{"compound": "ordered InSe0.5S0.5", "space_group": "R3m", "system": "2D form, 4 ML", "method": "r2SCAN", "theoretical Eg [eV]": 1.2}
{"compound": "SiC (100) surface", "space_group": "Ama2", "system": "t_film = 5.7 Å", "method": "r2SCAN", "density of states within about 0.2 eV of the Fermi energy [states/eV per atom]": 0.305}
{"compound": "Mg5ZnO6", "system": "thin film exposing the (100) face, thickness t ≈ 13 Å", "method": "PBEsol", "lattice parameter along the a axis [Å]": 2.989, "b [Å]": 5.970, "avg. NN distance rNN [Å]": 2.098, "thickness d from the bottommost to the topmost atom [Å]": 10.66}
{"compound": "YGa2AlN4", "space_group": "P2/m", "method": "GW (G0W0@PBEsol)", "theoretical Eg [eV]": 1.7}
{"compound": "Si2SbAs3O14", "space_group": "P3", "method": "r2SCAN", "remark": "doubtful: the cell and its end members may not have kept one structure", "mixing energy relative to SiSb2O7 and SiAs2O7 in the P63/m structure [meV/atom]": 9.604}
{"compound": "TiPdGe", "space_group": "P-62m", "system": "(10-10) surface, 18.9 Å film", "method": "PBE", "theoretical Eg [eV]": 0.0}
{"compound": "rock-salt NaF (001) surface", "space_group": "Fm-3m", "system": "t_film = 11.6 Å", "method": "LDA", "remark": "doubtful: it includes the strain energy of another functional's geometry", "surface energy [J m-2]": 0.4}
{"compound": "Sn3Ge2SiN8", "space_group": "Imm2", "system": "Bi substituting for Ge, 1 in 4", "method": "PBE", "remark": "doubtful", "net spin magnetisation per cell [μ_B]": 0.176, "highest spin magnetic moment among all atomic sites [μ_B]": 0.030}
{"compound": "ZrTiSi4", "space_group": "F222", "system": "(110) surface, 8.6 Å film", "method": "PBE", "work function [eV]": 4.0}
{"compound": "In2Ga3As5", "space_group": "Cm", "system": "(010) surface, 8.2 Å film", "method": "PBEsol", "ionization energy [eV]": 4.9}
{"compound": "ZrSnS2Se2", "system": "Cl(Se) defect in a sheet, dopant: Cl, 25%", "method": "r2SCAN", "remark": "doubtful", "density of states within about 0.4 eV of the Fermi energy [states/eV per atom]": 0.178}
{"compound": "PbCd4Se5", "space_group": "Imm2", "system": "(100) surface, 8.9 Å film", "method": "optB88-vdW", "remark": "doubtful: it includes the strain energy of another functional's geometry", "surface energy [J m-2]": 0.4}
{"compound": "PdPtSi2 (100) surface", "space_group": "Pmn2_1", "system": "t_film = 7.2 Å", "method": "PBE", "surface energy [J m-2]": 1.4}
{"compound": "Rh3Al", "space_group": "P6_3/mmc", "method": "WC", "density of states within about 0.4 eV of the Fermi energy [states/eV per atom]": 0.988}
{"compound": "GeSi2C2Sn", "space_group": "I-4m2", "method": "r2SCAN", "density of states within about 0.2 eV of the Fermi energy [states/eV per atom]": 0.079}
{"compound": "CuInGeSe4", "space_group": "I-4", "system": "neutral v(In) defect, 35-atom cell, μi = μi(pure element)", "method": "PBE", "remark": "doubtful: it includes the strain energy of another functional's geometry", "formation energy E_f [eV]": 3.0}